Simulation summary

Calculations on Hg2BOF3 in Pnma with r2SCAN+rVV10 yield a crystal density of 7.47 g/cm³, an energy relative to competing phases of 7 meV atom⁻¹ and an E_coh of 3.91 eV/atom. Calculations on Be2SnF6 in Cmmm with r2SCAN+rVV10 yield a crystal density of 3.94 g/cm³, an energy relative to competing phases of 103 meV atom⁻¹ and an E_coh of 4.90 eV/atom. With DFT-r2SCAN, we obtain for Cs3CuPdS4 in Cmc21 (no spin) a crystal density of 4.12 g/cm³ and an E_coh of 3.35 eV/atom. With DFT-r2SCAN, we obtain for MgCuIn in F-43m a crystal density of 5.62 g/cm³, an energy relative to competing phases of 39 meV atom⁻¹, an E_coh of 2.76 eV/atom and an electronic density of states at the Fermi level N(EF) of 0.38 per eV per atom. With vdW-DF3-opt2, we obtain for ilmenite CdTiO3 in R-3 a crystal density of 5.83 g/cm³ and an energy relative to competing phases of -25 meV atom⁻¹. In the lab, it shows a density of 5.8 g/cm³ (ilmenite). With DFT-r2SCAN, we obtain for ZnSi2O5 in Cccm a crystal density of 2.89 g/cm³, an energy relative to competing phases of 36 meV atom⁻¹ and an E_coh of 5.78 eV/atom. With DFT-r2SCAN, we obtain for BaHI in P4/nmm a crystal density of 5.01 g/cm³, an energy relative to competing phases of -45 meV atom⁻¹ and an E_coh of 3.32 eV/atom. As measured, it has a density of 4.8 g/cm³ (PbClF type, 298 K). Calculations on Rb4NaBi2 in R-3m with r2SCAN+rVV10 yield a crystal density of 4.18 g/cm³, an energy relative to competing phases of 6 meV atom⁻¹, an E_coh of 1.85 eV/atom and an electronic density of states at the Fermi level N(EF) of 0.06 per eV per atom. With DFT-r2SCAN, we obtain for Cs4Na3Ac7O14 in R-3m a crystal density of 6.98 g/cm³, an energy relative to competing phases of 34 meV atom⁻¹ and an E_coh of 5.24 eV/atom. Calculations on Cu2ZrTeI4 in I4/m with r2SCAN+rVV10 yield a crystal density of 5.76 g/cm³, an energy relative to competing phases of 180 meV atom⁻¹ and an E_coh of 3.33 eV/atom. With DFT-r2SCAN, we obtain for PtP2O7 in P21/c a crystal density of 5.02 g/cm³, an energy relative to competing phases of -101 meV atom⁻¹ and an E_coh of 5.00 eV/atom. When PtP2O7 (phase not stated) is measured, the density is 4.85 g/cm³. Calculations on Cs4Pb4Cl3F9 in P4mm with DFT-PBEsol yield a crystal density of 5.22 g/cm³. Calculations on Ca3YSbTe3 in Pm-3m with DFT-HSE06 yield a crystal density of 4.71 g/cm³ and an energy relative to competing phases of 174 meV atom⁻¹. With DFT-r2SCAN, we obtain for BiI2Cl in C2/m a crystal density of 4.95 g/cm³, an energy relative to competing phases of 25 meV atom⁻¹ and an E_coh of 2.24 eV/atom. Calculations on RbBr3 in C2/m with DFT-r2SCAN yield a crystal density of 3.52 g/cm³ and an E_coh of 2.21 eV/atom. With DFT-r2SCAN, we obtain for marcasite FeS2 a crystal density of 4.93 g/cm³, an energy relative to competing phases of -94 meV atom⁻¹ and an E_coh of 4.04 eV/atom. Experimentally, FeS2 (Pnnm) has a density of 4.9 g/cm³ (marcasite, mineral specific gravity) and a cohesive energy of 3.92 eV per atom (marcasite). Calculations on Mg6IrGe2H6 in P-3m1 with DFT-r2SCAN yield a crystal density of 4.00 g/cm³, an E_coh of 2.93 eV/atom and an electronic density of states at the Fermi level N(EF) of 0.148 per eV per atom. Calculations on Rb2Se3 in Cmc21 with DFT-r2SCAN yield a crystal density of 3.93 g/cm³, an energy relative to competing phases of -39 meV atom⁻¹ and an E_coh of 2.78 eV/atom. With DFT-r2SCAN, we obtain for LiTi2Ga in Fm-3m a crystal density of 4.55 g/cm³, an energy relative to competing phases of 161 meV atom⁻¹, an E_coh of 3.63 eV/atom and an electronic density of states at the Fermi level N(EF) of 0.38 per eV per atom. Calculations on ThC2 in I4/mmm with DFT-PBEsol yield a crystal density of 9.50 g/cm³ and an electronic density of states at the Fermi level N(EF) of 0.45 per eV per atom. Experiment gives ThC2 (monoclinic, C2/c) a density of 8.96 g/cm³. With r2SCAN+rVV10, we obtain for AgCrTe2 in R3m a crystal density of 6.67 g/cm³, an energy relative to competing phases of 39 meV atom⁻¹ and an E_coh of 3.26 eV/atom. With DFT-r2SCAN, we obtain for K9Ca3Rh4Si4 in P4/mmm a crystal density of 2.05 g/cm³, an energy relative to competing phases of 46 meV atom⁻¹, an E_coh of 3.20 eV/atom and an electronic density of states at the Fermi level N(EF) of 0.53 per eV per atom. Calculations on BaAg2Se2 in P-3m1 with r2SCAN+rVV10 yield a crystal density of 6.48 g/cm³, an energy relative to competing phases of 18 meV atom⁻¹ and an E_coh of 3.82 eV/atom. With r2SCAN+rVV10, we obtain for Na4HgP2 in R-3m a crystal density of 3.27 g/cm³, an energy relative to competing phases of -9 meV atom⁻¹ and an E_coh of 2.22 eV/atom. With r2SCAN+rVV10, we obtain for La2SnS in P63/mmc a crystal density of 5.96 g/cm³, an energy relative to competing phases of 181 meV atom⁻¹, an E_coh of 5.27 eV/atom and an electronic density of states at the Fermi level N(EF) of 0.88 per eV per atom. With r2SCAN+rVV10, we obtain for PoSe2 in P-3m1 a crystal density of 6.95 g/cm³, an energy relative to competing phases of -83 meV atom⁻¹ and an E_coh of 2.75 eV/atom. Calculations on BaGa2Cl4 in P4/mmm with r2SCAN+D3 yield a crystal density of 3.10 g/cm³ and an energy relative to competing phases of 264 meV atom⁻¹. Calculations on Sn2SbTe2 in I4/m with DFT-r2SCAN yield a crystal density of 6.45 g/cm³, an energy relative to competing phases of 56 meV atom⁻¹, an E_coh of 2.88 eV/atom and an electronic density of states at the Fermi level N(EF) of 0.08 per eV per atom. With r2SCAN+rVV10, we obtain for LiMg4Sn2B6 in P-3m1 a crystal density of 3.99 g/cm³, an E_coh of 4.30 eV/atom and an electronic density of states at the Fermi level N(EF) of 0.257 per eV per atom. Calculations on Na2TaSbO6 in P21/c with DFT-r2SCAN yield a crystal density of 6.42 g/cm³, an energy relative to competing phases of 19 meV atom⁻¹ and an E_coh of 5.29 eV/atom. With r2SCAN+rVV10, we obtain for AgGe2P3 in Cc a crystal density of 4.63 g/cm³, an energy relative to competing phases of 41 meV atom⁻¹ and an E_coh of 3.66 eV/atom. With DFT-r2SCAN, we obtain for rock-salt LiCl a crystal density of 2.11 g/cm³, an energy relative to competing phases of -2017 meV atom⁻¹ and an E_coh of 3.51 eV/atom. Experimentally, it has a density of 2.068 g/cm³ (single crystal, 295 K) and a cohesive energy of 3.4 eV per atom.